When InSc4C2As in P-6m2, #187 is calculated with r2SCAN, the ΔEf is -0.83 eV atom⁻¹.
We ran r2SCAN on Y5Si4 in Pnma, #62 and found that its electron occupation of the 4d subshell per yttrium atom is 2.1, its normalized first moment of the occupied Y 4d projected density of states about EF is -2.15 eV, its electron occupation of the 3p subshell per silicon atom is 3.1 and its normalized first moment of the occupied Si 3p projected density of states about EF is -2.54 eV.
We ran r²SCAN+rVV10 on C2H8N4O6Zn in P-1, #2 and found that its bandgap pressure coefficient αP is -23.1 meV/GPa, its theoretical change in band gap per unit volumetric strain is 0.42 eV, its theoretical derivative of the smallest direct gap with respect to ln V is 0.95 eV and its bulk modulus under hydrostatic loading is 18.3 GPa.
We ran r2SCAN on Ga4AuSr2Ge3 in P-4m2, #115 and found that its average volume per atom is 21.6 Å^3/atom.